Computed values

Q: What does transition-state theory on PBEsol give for a single magnesium adatom at an A-type step, with its square microfacet, on Pt(111) (remark: the same calculation in r2SCAN+rVV10 missed its lab check on barriers)?
A: The rate constant k(25 °C) per path for hops along the step's lower edge is 240000 s⁻¹, the rate constant k(100 °C) per path for hops along the step's lower edge is 7.3e+06 s⁻¹, the rate constant k(250 °C) per path for hops along the step's lower edge is 3.6e+08 s⁻¹ and the rate constant k(400 °C) per path for hops along the step's lower edge is 3.2e+09 s⁻¹.

Q: What does transition-state theory on PBEsol with r²SCAN+rVV10's prefactor give for a single Sb atom adsorbed at the B step edge (triangular microfacet) of Au(111) (remark: the same calculation in r2SCAN+rVV10 missed its lab check on barriers)?
A: The rate constant k(25 °C) per path for hops along the step's lower edge is 29000 s⁻¹, the rate constant k(100 °C) per path for hops along the step's lower edge is 1e+06 s⁻¹, the rate constant k(250 °C) per path for hops along the step's lower edge is 5.9e+07 s⁻¹ and the rate constant k(400 °C) per path for hops along the step's lower edge is 5.6e+08 s⁻¹.

Q: What does transition-state theory on RPBE with r²SCAN+rVV10's prefactor give for a single Bi atom adsorbed at the B step edge (triangular microfacet) of Cu(111) (remark: the same calculation in r2SCAN+rVV10 missed its lab check on barriers)?
A: The rate constant k(25 °C) per path for hops along the step's lower edge is 1.8e+07 s⁻¹, the rate constant k(100 °C) per path for hops along the step's lower edge is 1.6e+08 s⁻¹, the rate constant k(250 °C) per path for hops along the step's lower edge is 2.1e+09 s⁻¹ and the rate constant k(400 °C) per path for hops along the step's lower edge is 8.5e+09 s⁻¹.

Q: What does transition-state theory on PBEsol with r²SCAN+rVV10's prefactor give for a single Bi atom adsorbed at the B step edge (triangular microfacet) of Al(111) (remark: the same calculation in r2SCAN+rVV10 missed its lab check on barriers)?
A: The rate constant k(25 °C) per path for hops along the step's lower edge is 270 s⁻¹, the rate constant k(100 °C) per path for hops along the step's lower edge is 23000 s⁻¹, the rate constant k(250 °C) per path for hops along the step's lower edge is 3.5e+06 s⁻¹ and the rate constant k(400 °C) per path for hops along the step's lower edge is 5.7e+07 s⁻¹.